{"formula": "rubidium silver magnesium antimonide (Rb3AgMg4Sb4)", "sg": "No. 107", "xc": "LDA", "remark": "doubtful: it includes the strain energy of another functional's geometry", "E_mix (ref. RbMgSb and AgMgSb, both P4/nmm) [meV/atom]": 57.49}